Formula	Symmetry	System	Theory	Remark	Result
CuSbSnS$_{4}$	Imma	phosphorus-for-antimony substitution, 1/4 substitution	HSE	doubtful: it includes the strain energy of another functional's geometry	energy of substitution 0.67 eV
Ta$_{2}$TiO$_{6}$	P4$_{2}$/mnm	-	GGA-PBEsol	doubtful	ΔE$_{f}$ -2.84 eV per atom
Co2PdSi2	P4/mbm	(100) surface, 13.2 Å film	r2SCAN+rVV10	doubtful: the cells may be in different spin or electronic states, so their differences needn't come from the stated change	DOS within ~0.2 eV of E$_{F}$ 0.622 states/eV per atom
MnCo$_{3}$Al$_{2}$	P4/mmm	(1 0 1) facet, film thickness 8.0 Å	GGA-PBEsol	-	workfunction 4.26 eV
ordered SrS$_{0.25}$Te$_{0.75}$	Cmmm	-	HSE	-	average volume per atom 35.0 Å³/atom
Ta$_{3}$Nb$_{2}$CN$_{4}$	P3m1	-	rSCAN	-	DOS within ~0.4 eV of E$_{F}$ 0.303 states/eV per atom
Na$_{3}$Ca$_{3}$AlP$_{4}$	P6$_{3}$mc	neutral phosphorus interstitial, cell size N$_{atoms}$ = 44	TASK	-	computed maximum bandgap in the neighbourhood of the Fermi energy 1.358 eV; computed HOMO-LUMO energy gap ΔE$_{HL}$ 0.258 eV
Zn2InAl2	I4/mmm	(100) surface, 4.0 Å film	HSE	doubtful	DOS within ~0.2 eV of E$_{F}$ 0.497 states/eV per atom
Mg$_{6}$InGa$_{5}$	C2/m	neutral gallium interstitial, relative to the pure elements, supercell of 24 atoms	PET-OMat-S (machine-learned potential)	-	ΔE$_{f}$ 0.80 eV
YFe$_{2}$SiP	I4mm	nickel-for-iron substitution, 1/10 substitution	MGGAC	-	DOS within ~0.4 eV of E$_{F}$ 0.491 states/eV per atom
Ti$_{4}$CoIr$_{3}$As$_{4}$	P$\bar{4}$3m	-	HSE	-	average volume per atom 16.2 Å³/atom
Ti$_{2}$BN	Cmcm	-	r²SCAN	-	ΔE$_{f}$ -1.46 eV per atom
Mg$_{3}$Sc$_{4}$Rh	P4/mmm	(1 1 0) facet, film thickness 4.6 Å	GGA-PBEsol	-	workfunction 3.35 eV
W3MoSe2Te6	P3m1	neutral Se vacancy (site 1 of 2), 36-atom cell, from the pure elements	PET-OMat-S (machine-learned potential)	doubtful: it includes the strain energy of another functional's geometry	ΔE$_{f}$ 3.41 eV
VW$_{3}$	Fm$\bar{3}$m	(1 1 0) facet, film thickness 8.8 Å	WC	doubtful: it includes the strain energy of another functional's geometry	surface energy σ 3.45 J m-2
YCuS$_{2}$	P2$_{1}$2$_{1}$2$_{1}$	(0 0 1) facet, film thickness 18.5 Å	DFT-LDA	doubtful: it includes the strain energy of another functional's geometry	surface energy σ 0.85 J m-2
Sr$_{3}$BiO$_{6}$	R$\bar{3}$	barium-for-strontium substitution (site 2 of 2), Ba doping level: 16.7%	DFT-LDA	-	DOS within ~0.4 eV of E$_{F}$ 1.001 states/eV per atom
Sr$_{3}$Ta$_{2}$TiO$_{9}$	P$\bar{3}$m1	neutral titanium-on-strontium antisite (site 2 of 2), cell size N$_{atoms}$ = 45	r2SCAN+SOC	-	DOS within ~0.4 eV of E$_{F}$ 0.265 states/eV per atom
Ni$_{9}$Si$_{2}$Sb	P4/mmm	neutral antimony-on-silicon antisite, relative to the pure elements, supercell of 48 atoms	PET-OMat-S (machine-learned potential)	-	ΔE$_{f}$ 1.45 eV
Nb$_{3}$S$_{4}$	P6$_{3}$/m	gadolinium-for-niobium substitution, 1/12 substitution	HSE	-	DOS within ~0.4 eV of E$_{F}$ 0.205 states/eV per atom; spin polarization ratio near the Fermi energy 1.96 %; total magnetization of the cell 7.027 Bohr magnetons; largest local magnetic moment (spin contribution) 7.003 Bohr magnetons
TiW$_{2}$	Fd$\bar{3}$m	neutral tungsten vacancy, cell size N$_{atoms}$ = 24	r²SCAN	-	average displacement of first-nearest-neighbor atoms away from the defect site -0.164 Å; maximum host-atom displacement Δr$_{max}$ 0.182 Å
Pt$_{4}$Si	P4/nmm	neutral hydrogen interstitial, supercell of 40 atoms, under silicon-rich conditions	GGA-PBEsol	-	ΔE$_{f}$ 0.14 eV
Ag5CuAu	P2/m	-	GGA-PBEsol	-	density 11.90 g/cm³; nearest-neighbor distance averaged over all atoms 2.753 Å; lattice parameter c 16.25 Å; conventional unit cell angle β 96.46 degrees; mean separation ⟨d⟩ between copper and its 12 closest neighbors 2.777 Å; mean separation ⟨d⟩ between gold and its 12 closest neighbors 2.796 Å
ordered Sn$_{0.6}$Ge$_{0.4}$Se$_{2}$	P$\bar{3}$m1	neutral germanium-on-selenium antisite (site 5 of 5), relative to the pure elements, supercell of 45 atoms	rVV10	-	ΔE$_{f}$ -0.95 eV